First-principles data

| formula | symmetry | system | theory | result |
|---|---|---|---|---|
| TlH$_{2}$PO$_{3}$ (thallium dihydrogen phosphite) | Pna2$_{1}$ | - | hybrid DFT (HSE06) | ion-clamped dielectric constant 2.90; n 1.70; birefringence 0.024; reflectivity below the band gap 0.067; electronic polarizability 9.34 Å³ per formula unit |
| HfTeO$_{5}$ | C2/c | T = 600 K | DFT (r2SCAN) | median group speed of heat-carrying modes in the direction of best heat conduction 4.5 km/s; median relaxation time of heat-carrying phonons along the highest-κ direction 2.8 ps |